* Si DB with Si_2O backbonding near the SiO₂/Si(001) interface, 1.2 Å into the Si from interface 1, total charge 0, reaction: Si• + HCl → Si-Cl + H: DFT-HSE06 (remark: one path at one site in one model; the released atom ends up bonded, not free; an end point may not be fully relaxed; the path dips below its start; not checked against measurements) energy of the initial state relative to the neutral dangling bond alone and HCl in the gas 0.51 eV